Calculated properties

Compound	Symmetry	Method	Remark	Result
ordered Mg0.2Cd0.8S	I-4	PBEsol	-	mean electronic relative permittivity 5.737; long-wavelength refractive index (mean over directions) 2.395
K2NaAu3C6	C2/m	PBEsol	-	mean electronic relative permittivity 4.470; long-wavelength refractive index (mean over directions) 2.114
Mg2SeS	P4/mmm	PBEsol	-	mean electronic relative permittivity 6.020; long-wavelength refractive index (mean over directions) 2.454; birefringence (extraordinary less ordinary index) -0.005
CsIBr	Cm	PBEsol	-	mean electronic relative permittivity 4.132; long-wavelength refractive index (mean over directions) 2.033
lithium cadmium gallium selenide (LiCd2GaSe4)	I-42m	PBEsol	-	mean electronic relative permittivity 6.678; long-wavelength refractive index (mean over directions) 2.584
lanthanum bismuth oxide (La3BiO3)	C2/m	PBEsol	doubtful	mean electronic relative permittivity 11.07; long-wavelength refractive index (mean over directions) 3.327
Ba2CaAl2P4	C2/m	r2SCAN+D4	doubtful	mean electronic relative permittivity 8.092; long-wavelength refractive index (mean over directions) 2.845
lithium copper silver oxide (Li10CuAgO8)	C2/m	PBEsol	doubtful	mean electronic relative permittivity 4.605; long-wavelength refractive index (mean over directions) 2.146
ordered Mg0.25Zn0.75S0.5Te0.25Se0.25	Pm	PBEsol	doubtful	mean electronic relative permittivity 6.547; long-wavelength refractive index (mean over directions) 2.559
potassium copper telluride (KCuTe)	P-6m2	HLE16	-	mean electronic relative permittivity 4.733; long-wavelength refractive index (mean over directions) 2.175
ordered ZnS0.25Te0.75	Cm	r2SCAN+D4	-	mean electronic relative permittivity 7.360; long-wavelength refractive index (mean over directions) 2.713
ordered Ba0.5Sr0.5AgSbSe3	Pm	PBEsol	doubtful	mean electronic relative permittivity 11.37; long-wavelength refractive index (mean over directions) 3.373